{"compound": "HCl-mediated Si–O bond cleavage of Si(OH)₃-OH in water", "system": "3 further explicit waters, etchant at 1 mol/L, its parts already together, associative path", "method": "ωB97M-V/C-PCM//B3LYP-D4", "remark": "this method missed its lab check", "Gibbs energy barrier at 25 °C (largest rise from the reactants or any minimum reached first) [kJ/mol]": 70.8, "log10 of the Eyring rate per bond in s⁻¹ (25 °C, 1 mol/L of preassociated etchant)": 0.4}
{"compound": "fluorinated wurtzite ZnO(10-10), with 11.9 F per nm²", "system": "reaction Zn* + 2 F* + 2 HBr(g) → Zn vacancy + ZnBr2(g) + 2 HF(g) at a top Zn atom (originally bonded to 4 F and 1 O), 1.34 nm² cell", "method": "RPBE//r2SCAN+rVV10", "remark": "r2SCAN+rVV10 missed its lab check on which materials etch; the surface is metastable, as it has a lower form", "overall reaction energy per atom removed [eV]": -0.15}
{"compound": "atomic O on the Si-terminated C54-TiSi2(111) surface", "system": "axes a < b < c, the most weakly bound atom of an adsorbed layer of 4.4 O atoms/nm² (3 per cell), with the others left on the surface, most stable site", "method": "rev-vdW-DF2", "remark": "the clean surface is partly reconstructed", "vibrational frequency of O in the fixed host (lowest of three modes) [cm⁻¹]": 207, "vibrational frequency of O in the fixed host (middle of three modes) [cm⁻¹]": 350, "vibrational frequency of O in the fixed host (highest of three modes) [cm⁻¹]": 633}
{"compound": "amorphous InGaZnO4 (cooled at 270 K/ps)", "system": "O atom (bonded to 2 In and 2 Ga; 2.54 Å from the defect) at an O vacancy holding one H (charge +1; as H on metal; the missing O was bonded to 2 In and 2 Ga; nearest metals Ga at 1.9 Å, In at 2.2 Å, Ga at 2.6 Å, In at 2.8 Å and In at 3.5 Å)", "method": "r²SCAN", "remark": "not checked against measurements; a learned potential made the glass; without the cell's charged background, about 0.2 eV higher per unit of positive charge; with the core hole its sign may differ", "initial-state O 1s binding-energy shift (relative to its element's mean in the defect-free film) [eV]": -0.02, "initial-state O 1s binding-energy shift (relative to the same atom without the defect) [eV]": -0.17}
{"compound": "wurtzite Al₀.₆₇Sc₀.₃₃N with Be on 8.33% of the cation sites and O on 8.33% of the anion sites", "system": "stress-free, one quasi-random Al28Sc16Be4N44O4 cell, uniform polarization reversal through the layered hexagonal structure", "method": "r²SCAN", "remark": "the same calculation in r2SCAN+rVV10 missed its lab check; real films switch at far lower fields", "intrinsic coercive field from the path's steepest slope (forward) [MV/cm]": 12.9, "intrinsic coercive field from the path's steepest slope (backward) [MV/cm]": 13.6}
{"compound": "clean Ru(0001) surface", "system": "reaction Ru(acac)2(CO)2 → Ru(acac)(CO)2* + acac* (Ru(acac)2(CO)2 = bis(acetylacetonato)dicarbonylruthenium), 1.57 nm² cell", "method": "rev-vdW-DF2//r2SCAN+rVV10", "remark": "not checked against measurements", "reaction energy (from the separated reactants to the adsorbed products, with the surface annealed) [eV]": -3.58}
{"compound": "Hf(NEt2)4 adsorbed on TiN(111), with a full layer of O in the places of the next N, and H on one O in three", "system": "coverage 0.62 per nm², intact", "method": "rev-vdW-DF2", "remark": "not checked against measurements; an idealized termination; at best metastable, as a reacted form is lower in r2SCAN+rVV10", "adsorption energy (negative if bound) [eV]": -1.19}
{"compound": "Ca and Hf co-doped wurtzite GaN (8.33% and 8.33% of cation sites, respectively)", "system": "(0001) film at -2% biaxial strain, one quasi-random Ga40Ca4Hf4N48 cell", "method": "GGA-PBEsol", "remark": "not checked against measurements", "electromechanical coupling kt² [%]": 1.4}
{"compound": "dissociative electron attachment to gas-phase RhF(OH) producing RhF⁻ and OH", "method": "CCSD(T)//ωB97X-D3(BJ)", "remark": "not checked against measurements; a ground state's spin is unsure", "thermochemical threshold energy at 0 K [eV]": 2.15}
{"compound": "gas-phase reaction cyclo[CH2CH2CH2CH2CH2CH2] → cyclo[CH2CH2CH2CH2CH2CH] + H", "method": "rev-vdW-DF2//PBE0-D3(BJ)", "reaction enthalpy at 298 K [kJ/mol]": 405.5}
{"compound": "rutile TiO2", "space_group": "P42/mnm", "system": "Ga on Ti's site, charge +1, spin 1, about Cs symmetry, nucleus: O with 2 Ti at 1.89 to 1.99 Å and 1 Ga at 1.97 Å, 2.77 Å from the atom with the most spin, mean of 2 alike", "method": "r2SCAN on HSE06 geometries", "quadrupole coupling eQVzz/h of ¹⁷O [MHz]": -2.72, "net spin on the atom (in its Voronoi cell) [electrons]": 0.039}
{"compound": "polar orthorhombic (Pca21) Hf0.5Zr0.5O2 with Y on 6.25% of the cation sites and Ta on 6.25% of the cation sites", "system": "(001) film at 0% biaxial strain, one quasi-random Hf14Zr14Y2Ta2O64 cell", "method": "GGA-PBEsol", "remark": "not checked against measurements", "lattice constant a [Å]": 5.247, "lattice constant b [Å]": 5.044, "lattice constant c [Å]": 5.066}
{"compound": "interstitial hydrogen in amorphous indium gallium zinc oxide (In:Ga:Zn = 1:3:6)", "system": "154-atom sample no. 5", "method": "HISS", "remark": "a learned potential made the glass; the activation energy is too high, to judge by measurements; the highest saddle's energy is only estimated", "long-range migration barrier from the deepest site (charge +1) [eV]": 1.63}
{"compound": "the aqueous reaction SiF(CH3)2(OSiH3) + H3PO4 → SiF(CH3)2(OP(O)(OH)2) + SiH3(OH)", "system": "undissociated molecules at 1 mol/L in pure water, no explicit solvent", "method": "LC-ωPBE-D3(BJ)/SMD//B3LYP-D4", "remark": "checked against only a few measurements", "Gibbs energy of reaction at 25 °C [kJ/mol]": 6.9}
{"compound": "rutile TiO2 with 2 Al for Ti and 1 O vacancy in 16 formula units", "system": "lowest arrangement found, (110) film clamped to the lattice of IrO2, space group Cm, the ideal rutile cell's axes a ≤ b", "method": "LDA", "remark": "not checked against measurements; the rutile cell can't hold a distortion that may lower it; for one orientation of the dopants; the cell is polar, so this may be a frozen ferroelectric's response; undoped rutile TiO2 comes out much too soft; includes local shifts around the defects", "ionic polarization from formal charges [μC/cm²]": 29.5}
{"compound": "monoclinic HfO2", "space_group": "P21/c", "system": "interstitial Ag, net spin 1 μB at charge +2 and 0 μB at charge +1", "method": "HSE06 + one-dimensional multiphonon theory", "remark": "one vibration describes it poorly; the host also self-traps holes; such values missed their lab check badly, and real capture can be far faster", "direct multiphonon capture cross-section at 300 K (hole capture at charge +1) [cm²]": 2.1e-17, "direct multiphonon capture cross-section at 150 K (hole capture at charge +1) [cm²]": 3e-18, "direct multiphonon capture cross-section at 450 K (hole capture at charge +1) [cm²]": 4.7e-17, "direct multiphonon capture coefficient at 300 K (hole capture at charge +1) [cm³/s]": 1.4e-10, "activation energy of the capture cross-section near 300 K (hole capture at charge +1) [eV]": 0.06}
{"compound": "TiO₂:Al,F (rutile, 2 Al_Ti + 2 F_O in 8 f.u.)", "system": "lowest arrangement found, stress-free, space group Cm, the ideal rutile cell's axes a ≤ b, single domain at 0 K and fixed strain", "method": "r2SCAN+rVV10 with PBEsol's Born charges and ε∞", "remark": "this method missed its lab check; undoped rutile TiO2 comes out much too soft", "permittivity between fields of ±1 MV/cm (along c)": 64.8, "polarization induced by 1 MV/cm (along c, in the stiffer sense) [μC/cm²]": 5.41, "energy density stored at 1 MV/cm (along c, in the stiffer sense) [J/cm³]": 2.62, "polarization induced by 1 MV/cm (along c, in the softer sense) [μC/cm²]": 5.90, "energy density stored at 1 MV/cm (along c, in the softer sense) [J/cm³]": 2.96}
{"compound": "phosphosilicate glass with one P to eight Si (modelled as Si32P4O74)", "system": "one Kr atom, at one cell's lowest site, centred 3.08 Å from the nearest atom of the undisturbed glass, closest contact Kr to O 3.18 Å, at rest", "method": "r2SCAN+rVV10", "remark": "the glass is a bond-switching model", "harmonic wavenumber of the guest with the glass held still (highest mode) [cm-1]": 80, "harmonic wavenumber of the guest with the glass held still (2nd highest mode) [cm-1]": 60, "harmonic wavenumber of the guest with the glass held still (3rd highest mode) [cm-1]": 30}
{"compound": "wet-etch step in which aqueous HF₂⁻ breaks the Si-O bond of the SiO₂ cluster model Si(OSiH₃)₃-OH", "system": "3 further explicit waters, etchant at 1 mol/L, associative path", "method": "r2SCAN-D4/SMD//B3LYP-D4", "remark": "this method missed its lab check", "Gibbs energy barrier at 25 °C (largest rise from the reactants or any minimum reached first) [kJ/mol]": 43.7, "log10 of the Eyring rate per bond in s⁻¹ (25 °C, 1 mol/L of etchant)": 5.1}
{"compound": "on Rh(211), the step Rh(cyclo-C(CHCH₃)CHCHCHCH)(a) → Rh(a) + cyclo-C(CHCH₃)CHCHCHCH(a)", "method": "optB88-vdW//rev-vdW-DF2", "remark": "the same calculation in rev-vdW-DF2 missed its lab check; close to its periodic image, so may depend on the cell's size", "activation barrier from the adsorbed reactant [eV]": 0.46}
{"compound": "sinoite (disilicon dinitride oxide)", "system": "vacancy–Al complex (V_O–Al_Si), charge 0, spin 1/2, about C1 symmetry, nucleus: O with 2 Si at 1.62 to 1.63 Å, 3.72 Å from the atom with the most spin, mean of 2 alike", "method": "HSE", "remark": "this charge is never the stable one", "principal ¹⁷O hyperfine value (smallest in size) [MHz]": -3.52, "principal ¹⁷O hyperfine value (middle in size) [MHz]": -3.61, "principal ¹⁷O hyperfine value (largest in size) [MHz]": -4.98, "core-polarization part of the isotropic ¹⁷O hyperfine coupling [MHz]": 0.26}
{"compound": "Si/Ti-terminated Ti₅Si₃(0001) with adsorbed SiI₃", "method": "rev-vdW-DF2", "remark": "the program warned about an electronic state; some starts fell apart, so it may be short-lived", "shortest bond from adsorbate I to surface Ti [Å]": 2.93, "shortest bond from adsorbate Si to surface Ti [Å]": 2.60, "I-Si bond length within the adsorbate [Å]": 2.59}
{"compound": "gas-phase reaction Ru(tmm)(CO)2 + Si(OH)(CH3)(OSiH3)2 → RuH(OSi(CH3)(OSiH3)2)(tmm)(CO)2", "system": "second reactant: a molecular model of a silanol beside a methyl; surface modeled: a low-k organosilicate; tmm: trimethylenemethane", "method": "transition-state theory with Eckart tunneling on r2SCAN-D4//ωB97X-D3(BJ)", "remark": "not checked against measurements; in ωB97M-V at 300 °C it's limited by the product's own Gibbs energy, so only an upper bound; the pair has a much lower bound form, so the molecule may stay on the site instead; a species has a lower, rearranged form; needs a change of spin, so may be far slower; a species is a high-lying triplet, not what would really form", "log10 of the rate constant in cm³ molecule⁻¹ s⁻¹ (100 °C, singlet path, high-pressure limit)": -32.6, "log10 of the rate constant in cm³ molecule⁻¹ s⁻¹ (200 °C, singlet path, high-pressure limit)": -28.9, "log10 of the rate constant in cm³ molecule⁻¹ s⁻¹ (300 °C, singlet path, high-pressure limit)": -26.5, "log10 of the rate constant in cm³ molecule⁻¹ s⁻¹ (400 °C, singlet path, high-pressure limit)": -24.7}
{"compound": "ordered inverse spinel dizinc stannate", "space_group": "P4₁22, no. 91", "system": "Au-on-Zn substitution (Au_Zn), on the 4c site with 4 O neighbours at a mean 1.99 Å", "method": "r²SCAN", "distance from the Au atom to its nearest neighbour, O (charge +2) [Å]": 2.06, "displacement of the Au atom from the lattice site (charge +2) [Å]": 0.05, "distance from the Au atom to its nearest neighbour, O (charge +1) [Å]": 2.06, "displacement of the Au atom from the lattice site (charge +1) [Å]": 0.05, "distance from the Au atom to its nearest neighbour, O (charge 0) [Å]": 2.00, "displacement of the Au atom from the lattice site (charge 0) [Å]": 0.53}